Computed values

B3 Hf2 Hg2 in P-3m1; r2SCAN+rVV10; calculated bandgap energy 0.00 eV
Na2ZnB2O5 in C2/c; HSE; calculated bandgap energy 5.46 eV
MgP2 in P41212; HSE; calculated bandgap energy 2.15 eV
B2 Ge2 O8 Sr1 in Pnma; HSE; calculated bandgap energy 5.94 eV
Co2NbGe in Fm-3m; r²SCAN; calculated bandgap energy 0.00 eV
Sr2Be3Al2O8 in Pmn21; HSE; calculated bandgap energy 5.73 eV
Al2 C1 S1 in P-4m2; HSE; calculated bandgap energy 1.18 eV
Bi3 S6 Sb1 in P2₁/m; r2SCAN+D4; calculated bandgap energy 1.07 eV